DFT results

PET-MAD-S 1.6 (machine-learned potential) predicts that orthorhombic W4Mo3 (space group Fmm2) (-1% uniaxial strain along [010]) has a ΔE vs. the undeformed cell of 1.460 meV per atom and a σ_uniaxial (tensile > 0) of -2.932 GPa.
PET-OMAD-S+D3(BJ) (machine-learned potential) gives monoclinic YSc2Al2N5 (space group Cm) a V/N of 10.5 Å³/atom.
PBE predicts that rhombohedral Rb2Cs2PCl (space group R-3m) has a V/N of 48.4 Å³/atom.
Measurements on NiTe2 (melonite, P-3m1) find a density of 7.575 g/cm³ (X-ray density). PBE+D3(BJ) predicts that hexagonal nickel ditelluride (space group P63/mmc) has a ρ of 7.723 g/cc, an average nearest-neighbor distance of 2.584 Å, an a-axis lattice constant of 3.656 Å, a c-axis length of 11.66 Å and a minimum pair distance r_min around Ni sites of 2.584 Å.